Computed values

When gaseous WF5(NH2) (name: amidopentafluorotungsten) is calculated with ωB97X-D3(BJ), the length of the shortest bond between central W and ligand F is 1.839 Å, the longest W–F distance from the central atom to a ligand is 1.870 Å, the internuclear separation R(W–N) is 1.930 Å, the smallest F–W–F bond angle is 84 degrees, the widest angle at tungsten between two W–F bonds is 168 degrees and the smallest angle subtended at tungsten by its fluorine and nitrogen neighbours is 84 degrees.